Computed values

| formula | space group | case | experimental value | method | remark | result |
|---|---|---|---|---|---|---|
| Li3InV2O8 | R3 | - | - | GW (G₀W₀@r2SCAN) | - | calculated Eg 5.54 eV |
| Ta6RhSe2 | I4/mmm | - | - | rev-vdW-DF2 | - | ρ_calc 13.63 g/cc; energy relative to the most stable decomposition products 54 meV atom⁻¹; N(EF) 0.61 per eV per atom |
| NiPt2Sn6(01-11) slab | P-3m1 | - | - | RPBE | - | E_ads(C) from RPBE 4.01 eV; E_ads of CH3 (RPBE) 0.85 eV; energy of adsorption of C minus that of CH3 using the Hammer–Hansen–Nørskov revised PBE (RPBE) functional 3.16 eV |
| Na3SeS2 | P-62m | - | - | HSE06 | - | calculated lowest direct bandgap 2.13 eV; bandgap calculated with spin–orbit coupling (SOC) 1.04 eV |
| Co32IrB31 | Cm | - | - | r²SCAN | the magnetic order is undecided | max. atomic moment 0.72 Bohr magnetons; magnetic polarization J 0.02 T; magnitude of the spin polarisation P at the Fermi energy 9 % |
| Ga(OH)2F | Cc | - | - | r²SCAN | - | net spin moment 0.00 μB/atom |
| Li2CdSiS4 | P-421m | - | - | r²SCAN | - | E_form -1.11 eV atom⁻¹ |
| WTeO6 | R-3 | - | - | r2SCAN+U | - | net spin moment 0.00 μB/atom |
| Hf4O5(1 1 0) slab | I4/m | - | - | r²SCAN | - | specific surface energy 0.16 J m-2 |
| Mo3Sb | Pm-3n | compare: elements | - | RPBE | - | V_RPBE 16.97 Å³/atom; formation energy computed using the RPBE functional 0.130 eV atom⁻¹ |
| Sc3AgSb2Te2 | R3m | - | - | r²SCAN | - | calculated Eg 0.00 eV |
| CsMgBeAl7V2O18 | R3m | - | - | r²SCAN | - | net spin moment 0.00 μB/atom |
| Mg2Au3TaO6 | C2/m | - | - | HSE06 | - | calculated Eg 1.94 eV |
| BiCuMo3O12 | P21/c | - | - | r²SCAN | - | E_form -1.72 eV atom⁻¹ |
| niobium diboride(0 0 1) slab | C2/m | - | NbB2 (P6/mmm): work function 3.65 eV (probably effective work function, thermionic emission) | r²SCAN | - | electron work function 6.43 eV |
| TaCoSi | Pnma | - | - | r²SCAN | - | average energy of a set of vacancies 2.76 eV |
| MgGaS2Cl | P321 | - | - | r2SCAN+rVV10 | - | sliding barrier ΔE_slide 0.21 meV/Å^2; sliding energy barrier (higher value if there are two interlayer gaps) 0.21 meV/Å^2 |
| IrBi2(0 1 0) slab | P21/c | - | - | r²SCAN | - | specific surface energy 0.85 J m-2 |
| ordered Mg0.5Hg0.25Zn0.25Se | I-42m | - | - | r2SCAN+rVV10 | - | minimum interband spacing to the next-higher band over near-edge electron states 1.89 eV; smallest principal value of the conduction-band effective mass tensor 0.15 m_0; effective electron mass mn* in the direction of largest mass 0.19 m_0; magnitude of the exchange splitting of the conduction band edge 0.00 eV; energy of the next band above the CBM at the same k-point, relative to the CBM 1.96 eV; closest approach in energy of the top valence band to the next lower band around the VBM 0.00 eV |
| K2La(NO3)5·2H2O | Fdd2 | - | - | r²SCAN | - | net spin moment 0.00 μB/atom |
| Ca15Zn4BeO20 | P1 | - | - | r2SCANh | - | E_form -2.79 eV atom⁻¹ |
| ThHfO4 | P-4m2 | - | - | r²SCAN | - | E_form -3.86 eV atom⁻¹ |
| BaCd3S4 | P2/c | - | - | r²SCAN | - | bulk elastic modulus 40 GPa |
| Gd3AuO6(1 1 0) slab | P-1 | - | - | r²SCAN | - | specific surface energy 0.86 J m-2 |
| rosiaite-type nickel antimonate | - | - | - | r2SCAN+U | - | bulk elastic modulus 149 GPa |
| IrSiP | Pmn21 | - | - | r²SCAN | - | shear modulus of elasticity 139 GPa; Young's modulus (Y) 339 GPa |
| Sc2Te | Pnma | - | - | r²SCAN | - | bulk elastic modulus 73 GPa |
| CsHf6Zr3N12 | P-31m | - | - | r²SCAN | - | volume per atom 17.9 Å³/atom |
| KPdVO4 | P4/n | - | - | r2SCAN+rVV10 | - | volume per atom 16.7 Å³/atom |
| K2BaGa4Si8Te24 | P222 | - | - | r2SCAN+rVV10 | - | ρ_calc 4.54 g/cc; energy relative to the most stable decomposition products 29 meV atom⁻¹; cohesion energy 3.31 eV atom⁻¹ |
| Ca3MgS4 | R-3m | put: donor, on: cation, density: saturated, kelvin: 300, level: hse06-edges | - | py-sc-fermi, on r2SCAN's energies with HSE06's band edges | - | log₁₀ of the 300 K free-electron density in electrons per cubic centimeter 16.7; log₁₀ ND (dissolved donors, cm⁻³) 18.7; depth of the electron chemical potential below the bottom of the conduction band at room temperature 0.17 eV |
| CaYAlSi | Amm2 | - | - | PBEsol | - | bulk elastic modulus 62 GPa |